Q: What does HSE06-D3(BJ)//r2SCAN+rVV10 give for the etch step (*CH2)Si(CH3)3 + HF(g) → *CH3 + SiF(CH3)3(g) (HF breaking the last Si-C back bond) on low-cristobalite SiO2(101) carrying 4.9 single silanol (≡Si–OH) sites per nm² (computational cell spanning 1.63 nm² in the surface plane) (remark: r2SCAN+rVV10 missed its lab check on barriers)?
A: The activation barrier (from the adsorbed state) is 1.53 eV, the transition-state energy (relative to the separated reactants) is 0.91 eV and the reverse barrier (from the adsorbed products) is 2.66 eV.

Task: estimate the rev-vdW-DF2//r2SCAN+rVV10 result for the etch step Br2(g) → Br (on a further Ge) + Br (on the site's neighbour Ge and the site's own Ge), with the surface's Ge-Ge (the named bond) parted (the first reaction of Br2 near the Ge-Ge back bond of (*Ge)2(*GeBr)GeBr) on Br-terminated Ge(100)-(2×1) (one Br per dimer atom) (computational cell spanning 1.28 nm² in the surface plane) (remark: r2SCAN+rVV10 missed its lab check on barriers; a higher saddle may lie on the way; another bond may react more easily).
Answer: activation barrier (from the adsorbed state) 0.78 eV, transition-state energy (relative to the separated reactants) 0.50 eV, reverse barrier 0.89 eV and overall barrier (largest rise from any state to a later one) 0.78 eV

Task: estimate the r2SCAN+rVV10 result for the etch step F2(g) → 2 F (near the surface, with no covalent bond to it), with none of the surface's bonds parted, where those two aren't free atoms, but lie 2.0 Å apart as the molecule's anion (the first reaction of F2 near the Si-N back bond of (*N)2SiF2; once the site has reacted with 1 HF; the site also has a dative bond to *NH2) on β-Si3N4(0001) with 6.0 NH2 and 6.0 NH per nm² (1.50 nm² cell) (remark: this method missed its lab check on barriers; another bond may react more easily; no saddle was found).
Answer: activation barrier (from the start of the path) 0.00 eV